Crystal	Space group	System	Theory	Result
Mg2S3SeZn2	P3m1	ε_biax = +0.8% in the (0001) plane	HSE	theoretical band-gap energy 3.07 eV
HgZnBiI	P3m1	-	GGA-PBE	theoretical band-gap energy 0.00 eV
Sn3Ge4Si3	Cm	-1.6% biaxial strain in the (100) plane	GGA-PBE	first-shell Sn bond distance (max.) 2.667 Å; strain perpendicular to the (100) plane 0.834 %
ordered Hf0.8Zr0.2N	I4/mmm	-	PET-MAD-S 1.6 (machine-learned potential)	mean atomic volume 11.7 A^3/atom